## InGaZnO$_4$ in the amorphous state, O atom (bonded to 1 In, 1 Ga and 2 Zn; 2.91 Å from the defect) at an O vacancy holding one H (charge -1; as H on metal; the missing O was bonded to 1 In and 3 Zn; nearest metals In at 1.4 Å, Zn at 2.2 Å, Zn at 2.4 Å, Zn at 3.0 Å and In at 3.2 Å)
r²SCAN results
remark: not checked against measurements; a learned potential made the glass; metals trap two of the electrons, and in HSE06 such forms are almost never as stable as charge +1; includes a lasting rearrangement of the glass; without the cell's charged background, about 0.2 eV higher per unit of positive charge; with the core hole its sign may differ
ΔE$_B$(O 1s, initial state) with respect to the pristine-film O average: 0.19 eV
initial-state contribution to the O 1s binding energy shift, referenced to the same atom with no defect present: 0.06 eV